DFT results

crystal & space group & system & theory & remark & result \\
\hline
bare Ag(111) & - & ordered monolayer of the phosphonic acid C6H2F5O3P (R-PO(OH)2 → RPO3H* + ½ H2, R = pentafluorophenyl) & r2SCAN+rVV10 on rev-vdW-DF2 geometries & this kind of calculation missed its lab check & packing density with the lowest energy per molecule (out of 2.78, 3.47 and 3.97) 3.97 molecules/nm² \\
m-hafnium oxide & - & Ir in an interstitial position, charge 0, spin 1/2, about C1 symmetry, nucleus: O with 4 Hf at 2.06 to 2.38 Å, 2.54 Å from the atom with the most spin & HSE06 & this charge is never the stable one & net p spin on the atom (in its PAW sphere) 0.011 electrons \\
hafnon (hafnium silicate) & - & Ta in an interstitial position & HSE06 & a lower state may be missing; this method missed its lab check on levels & zero phonon line (hole capture at charge +2) 3.82 eV; relaxation energy (hole capture at charge +2) 1.06 eV; mean phonon energy (hole capture at charge +2) 71 meV; classical barrier to nonradiative capture (hole capture at charge +2) 1.79 eV; emission peak if radiative (hole capture at charge +2) 2.76 eV; emission width at 300 K (hole capture at charge +2) 0.69 eV \\
rutile tin dioxide & P42/mnm, tetragonal & defect pair of a substitutional N impurity at the O site and a substitutional Zn impurity at the Sn site, charge +2, spin 1/2, about C1 symmetry, nucleus: Zn with 3 O at 1.86 to 1.91 Å and 1 N at 2.17 Å, part of the defect, 2.17 Å from the atom with the most spin & r2SCAN on HSE06 geometries & - & quadrupole coupling eQVzz/h of ⁶⁷Zn 39.2 MHz; net spin on the atom (in its Voronoi cell) 0.035 electrons \\
clean α-quartz SiO2(0001) closed with siloxane bridges & - & one impact of a neutral 25 eV Ar atom, incident along the normal, on a line that passes 1.66 Å from O at the top and 1.59 Å from O 0.2 Å below the top, slab at 0 K, at the moment of the greatest force on the projectile & r2SCAN+rVV10 on r2SCAN geometries & not checked against measurements; one trajectory, not a mean & potential energy (relative to the slab at rest and the projectile far away) 7.31 eV \\
bare CoSi2(111), ending in a Si-Co-Si trilayer & - & ordered monolayer of the phosphonic acid C6H7O3P (R-PO(OH)2 → RPO3H* + ½ H2, R = phenyl), 4.1 molecules per nm², 2 per cell & optB88-vdW on rev-vdW-DF2 geometries & not checked against measurements; noisy by about 0.05 eV & work function of the uncoated surface 5.32 eV \\
TaC & Fm-3m & Be on C's site & r²SCAN & not checked against measurements & solution energy (against bulk Be and diamond) 1.96 eV \\
amorphous multicomponent oxide with In, Ga and Zn cations in a mole ratio of 5:1:6 & - & In atom (bonded to 5 O; 3.78 Å from the defect) at an O vacancy holding one H (charge -1; as H on metal; the missing O was bonded to 2 In and 2 Zn; nearest metals Zn at 2.0 Å, In at 2.0 Å, Zn at 2.2 Å, In at 2.4 Å and Zn at 3.1 Å) & LAK on r2SCAN geometries & such values missed their lab check, which had only other elements; a learned potential made the glass; it may ionize in a larger cell; metals trap two of the electrons, and in HSE06 such forms are almost never as stable as charge +1; the sign means little, as η is near 1 & quadrupole coupling C_Q of ¹¹⁵In -262 MHz \\
adsorbate-free Pd(111) & - & Cl atom (bonded to 3 Pd of the surface) of the adsorbed product of the step TiCl4 → TiCl3* + Cl*, coverage 0.95 per nm² & r2SCAN on r2SCAN+rVV10 geometries & the product may have lower forms & Bader charge of Cl (ground state) -0.38 e; Bader charge of Cl (with the core hole, counting its charge) 0.01 e; adsorbate's gain of Bader electrons with the core hole (which overstates the charge transfer) 0.67 \\
α-alumina & R-3c, rhombohedral & defect pair of a substitutional Hf impurity at the Al site and a native O interstitial, in its lowest form at each charge & r²SCAN & the supercell may bias an open shell's anisotropy; not checked against measurements & lowest principal value of the elastic dipole (positive if it expands the crystal) (charge +2, Fermi level at the valence band top) 25.1 eV; middle principal value of the elastic dipole (positive if it expands the crystal) (charge +2, Fermi level at the valence band top) 26.2 eV; highest principal value of the elastic dipole (positive if it expands the crystal) (charge +2, Fermi level at the valence band top) 44.0 eV \\
Si(001)–SiO2 interface & - & added P atom (bonded to 3 Si at 2.22 to 2.28 Å; 3.9 Å into the Si from the interface) at P on Si's site with added H (charge 0; 3.2 Å into the Si from the interface) in a stack & HSE06 & one small model of the interface & intrinsic-atomic-orbital (IAO) charge of P (ground state) -0.27 e \\
ZrSiO4 & I41/amd & interstitial Sb, in the lowest form on its migration path & r²SCAN & not checked against measurements & lowest principal value of the elastic dipole (positive if it expands the crystal) (charge +3, Fermi level at the valence band top) 21.2 eV; middle principal value of the elastic dipole (positive if it expands the crystal) (charge +3, Fermi level at the valence band top) 33.8 eV; highest principal value of the elastic dipole (positive if it expands the crystal) (charge +3, Fermi level at the valence band top) 42.1 eV \\
the reaction WOCl4(g) + 2 H2(g) → W(s) + 1/2 O2(g) + 4 HCl(g) & - & - & RPBE//rev-vdW-DF2 & this method missed its lab check, putting depositions too far uphill & electronic reaction energy 3.58 eV; reaction free energy with each gas at 1 bar (200 °C) 2.50 eV; reaction free energy with each gas at 1 bar (300 °C) 2.27 eV; reaction free energy with each gas at 1 bar (400 °C) 2.05 eV \\
ordered ZnSe0.25S0.75 & P-43m, cubic & Fe in an interstitial position, an ordered alloy, with the pure elements as reservoirs & r2SCAN with HSE06 band edges & a lower state may be missing; not checked against measurements & formation energy with Fermi level in mid gap 2.35 eV; most stable charge with Fermi level in mid gap 1 e \\
cerium-doped HfO2, monoclinic P21/c polymorph, 6.25% cation-site doping & - & clamped to the polar phase's (001) plane at +1% biaxial strain, in its own lowest orientation, one quasi-random Hf30Ce2O64 cell & r²SCAN & not checked against measurements & energy relative to the polar Pca21 film -39.9 meV per formula unit \\
niobium nitride & P-6m2, hexagonal & Re diffusion via vacancies, on Nb's site, paired with a vacancy of Nb & optB86b-vdW on r2SCAN geometries & not checked against measurements & solute-vacancy binding energy (positive if they attract) 0.15 eV \\